| compound | symmetry | case | method | remark | ΔH_f [eV/atom] |
|---|---|---|---|---|---|
| trigonal Al2SeS | P-3m1 | - | r²SCAN | doubtful: it includes the strain energy of another functional's geometry | -0.92 |
| rhombohedral Hf5ZrTiN7 | R3m | - | PBEsol | doubtful: it includes the strain energy of another functional's geometry | -1.95 |
| NbSSe | R3m | - | PBE+D3(BJ) | - | -1.03 |
| monoclinic Ca2As5P | Cm | - | r²SCAN | - | -0.68 |
| monoclinic Ni3Au2Ag3Sn4 | P2/m | - | r²SCAN | doubtful: it includes the strain energy of another functional's geometry | 0.02 |
| AlGa3Sb4 | P-43m | - | PET-OMAD-S (machine-learned potential) | - | -0.12 |
| monoclinic HfPtS2Te2 | Pm | sheet, 1 layer | SevenNet-0 (machine-learned potential) | doubtful: it includes the strain energy of another functional's geometry | -0.76 |
| monoclinic HfVSe4 | P2/m | sheet, 1 layer | PBE+D3(BJ) | - | -0.84 |
| trigonal Fe9In2GeC3 | P-3m1 | - | RPBE | doubtful: it includes the strain energy of another functional's geometry | 0.14 |
| monoclinic CdAsTe3 | C2/m | - | PBE+D3(BJ) | - | 0.01 |
| orthorhombic Ta2NbCN2 | Amm2 | - | MACE-MPA-0 (machine-learned potential) | - | -0.74 |
| rhombohedral GeSb2SeTe3 | R3m | sheet, 1 layer | rev-vdW-DF2 | - | -0.08 |